crystal & space group & system & functional & total spin population on the La atoms [electrons] & total spin population on the O atoms [electrons] & total spin population on the Zr atoms [electrons] \\
\hline
hexagonal lanthanum(III) oxide & P-3m1 & Zr_{La}–v_{O}, charge +2, spin 1/2, on the O site with 4 La at a mean 2.39 Å, about C3v symmetry & DD-PBE0 on HSE06 geometries & 0.65 & 0.30 & 0.05 \\